First-principles data

Q: What does r²SCAN+SOC + Boltzmann transport with a constant mean free path give for Sn₄IrLi [No. 140] (DFT-r2SCAN optimised crystal structure) (remark: not checked against measurements)?
A: The Δρ_⊥/ρ_0 (orbital, averaged over three axes, Bλ = 100 T·nm) is 4.7 %, the Δρ_⊥/ρ_0 (orbital, averaged over three axes, Bλ = 1000 T·nm) is 180 %, the longitudinal orbital magnetoresistance Δρ/ρ at Bℓ = 100 T nm, averaged over three axes is 1.7 % and the longitudinal orbital magnetoresistance Δρ/ρ at Bℓ = 1000 T nm, averaged over three axes is 25 %.

Task: estimate the RPBE//r²SCAN+rVV10 result for the etch step *RuO3 + *O → RuO4(g) (the Ru is an adatom, and takes O from the terrace) on Ru(0001) bearing 8.9 terrace O per nm² (lateral cell area of 1.01 nm²) (remark: not checked against measurements).
Answer: energy change of reaction through to fully separated products 2.22 eV, surface reaction energy before product desorption 1.04 eV, energy change on desorption of the gaseous product 1.18 eV, ΔE_reaction (product adsorbed, most stable form found) 1.02 eV and E_des (from the most stable adsorbed form found) 1.20 eV

Task: estimate the r2SCAN meta-GGA result for Hf vacancy in HfSi [Pnma] (remark: this method missed its lab check on diffusion in compounds).
Answer: effective formation energy at 300 °C and exact stoichiometry 2.26 eV

Task: estimate the PBEsol+SOC + Boltzmann transport result for Al-adsorbed fcc Ir(111), 1 Al atom per simulation cell (surface unit cell of area 102 Å²) (remark: the same calculation in r2SCAN missed its lab check).
Answer: complement of the specularity parameter, 1 - p (0 for specular scattering) 0.645, thickness-normalized surface resistivity contribution, Δρ·t per surface, thick film 4.02 μΩ cm nm, cross section for diffuse scattering per defect 15.4 Å² and Δ(ρt)/n_d with n_d in nm⁻² (clean surface as reference) 0.96 μΩ cm nm